Simulation summary

compound, case, functional, net Bader charge on Lu in the ground state [e]
monoclinic HfO₂, "lutetium-carbon pair (Lu_Hf–C_O), charge +3, on the O site with 3 Hf at 2.04 to 2.14 Å, atom: Lu with 6 O at 2.11 to 2.29 Å, part of the defect", r²SCAN, 2.19